{"compound": "hydrogen transfer to the surface (SiH3CH3* → SiH2CH3* + H*) on Si-terminated C54-TiSi2(111) with an initial F adatom density of 15.4 nm⁻²", "system": "1.36 nm² cell", "method": "optB88-vdW//rev-vdW-DF2", "remark": "the same calculation in rev-vdW-DF2 missed its lab check on clean surfaces' barriers; the layer has a lower arrangement that the search missed; the surface itself rearranges; counts from the reactant's rearranged layer; the top may be too high, as its layer is in a higher form than the reactant's; may include a further rebuilding of the surface", "transition-state energy relative to the gas-phase reactant [eV]": 1.68}